In5NP4 (space group R3m)
functional: r2SCAN+D3(BJ)-ATM
formation energy: -0.2 eV/atom

YScAs2O8 (space group I-4m2), neutral As vacancy (VAs) (site 2 of 2), supercell size: 36 atoms
functional: HSE06 hybrid DFT
calculated widest gap near the Fermi level: 2.233 eV
calculated gap between filled and empty levels: 0.813 eV
net spin moment of the cell: 1 μB
largest spin moment on one atom: 0.274 μB

PoHgSe2 (space group C2/m), 2D sheet, 4 layers thick
functional: HSE06+D3
calculated band gap: 1.1 eV

Sc8C2N3 (space group C2/m), (110) surface, 16.6 Å film
functional: PET-OMAD-S (machine-learned potential)
surface energy: 1.3 J/m2

CoPdNi2 (space group P3m1), (11-20) slab, 6.4-Å-thick slab
functional: DFT (PBEsol)
density of states within about 0.2 eV of the Fermi level: 1.416 states/eV per atom
spin polarisation near the Fermi level: -75.88 %
largest spin moment on one atom: 2.011 μB

CoSn4 (space group I41/acd), (001) slab, 17.3-Å-thick slab
functional: MACE-MPA-0 (machine-learned potential)
surface energy: 0.5 J/m2

TiIrAl3 (space group Pm-3m)
functional: MGGAC
density of states within about 0.4 eV of the Fermi level: 0.574 states/eV per atom
spin polarisation near the Fermi level: 51.65 %
largest spin moment on one atom: 0.959 μB

TiBi2 (space group I4/mcm), (101) slab, 8.9-Å-thick slab
functional: r2SCAN meta-GGA
mean distance to the nearest neighbour: 2.825 Å
distance between the film's outermost nuclei: 7.509 Å
shortest distance between two atoms: 2.718 Å

Fr2HgF2Cl2 (space group I4/mmm), (100) slab, 9.9-Å-thick slab
functional: HSE06 hybrid DFT
calculated smallest direct gap: 4.262 eV

Cr2Rh5, (001) film, about 10 Å thick ({11-23} on the underlying hexagonal axes), with Au for the outermost Rh
functional: N12
remark: doubtful
magnetic moment: 0.1 μB/atom

TaVMoC2 (space group R3m), (11-20) slab, 7.6-Å-thick slab
functional: HSE06 hybrid DFT
density of states within about 0.2 eV of the Fermi level: 0.443 states/eV per atom

Zr6PdIn (space group I4/mmm), (100) slab, 4.4-Å-thick slab
functional: PET-OMat-S (machine-learned potential)
surface energy: 1.3 J/m2